DD-PBE0 on HSE06 geometries run on cubic Y₂O₃ in Ia3̄, #206, Fe_Y center, charge 0, spin 5/2, on the Y site with 6 O at a mean 2.28 Å, about S6 symmetry, nucleus: O with 1 Fe at 2.13 Å and 3 Y at 2.27 to 2.32 Å, 2.13 Å from the atom with the most spin, mean of 6 alike finished: a_iso(¹⁷O) = -9.34 MHz, ¹⁷O dipolar hyperfine coupling T (A∥ = a_iso + 2T) = -2.39 MHz, ¹⁷O quadrupolar coupling constant CQ = -2.36 MHz, spin-up minus spin-down electron count in the atom's Voronoi cell = 0.103 electrons
RPBE//rev-vdW-DF2 run on the reaction NiCl2* → NiCl* + Cl* on Si-terminated NiSi2(111) precovered with 8.7 Cl per nm², 1.15 nm² cell (remark: the saddle has no imaginary mode on a rigid slab; the surface itself rearranges) finished: transition-state destabilisation relative to the clean surface, both energies referenced to the gas (positive = less stable) = 3.99 eV